First-principles data

We ran PET-OMAD-S (machine-learned potential) on the (10-10) surface of BaMgAu2Zn2 (P-3m1) (7.8 Å film) and found that its surface energy is 0.7 J/m2.

When a (010)-oriented surface of In2Al3P3As2 (Imm2) (8.1 Å thin film) is calculated with r2SCAN+D3(BJ)-ATM, the surface energy is 0.9 J/m2.

When the (101) surface of La2Sb (P4/nmm) (8.2 Å film) is calculated with LDA (remark: doubtful: it includes the strain energy of another functional's geometry), the surface energy is 1.1 J/m2.

We ran r²SCAN on a (110)-oriented surface of MgYScAl (F-43m) (7.5 Å thin film) and found that its surface energy is 1.2 J/m2.

When a (001)-oriented surface of Zr4TaN4 (I4/m) (6.9 Å thin film) is calculated with PBEsol, the surface energy is 1.8 J/m2.

When a (100)-oriented surface of LiRaAgAs2 (I-4m2) (9.2 Å thin film) is calculated with HSE06 (remark: doubtful: it includes the strain energy of another functional's geometry), the surface energy is 0.7 J/m2.

We ran HSE06 on a (100)-oriented surface of CoGaGe (P4/nmm) (3.9 Å thin film) (remark: doubtful: it includes the strain energy of another functional's geometry) and found that its surface energy is 1.2 J/m2.

We ran SevenNet-l3i5 (machine-learned potential) on a (010)-oriented surface of Au2SnBi2 (P21/m) (6.5 Å thin film) and found that its surface energy is 0.3 J/m2.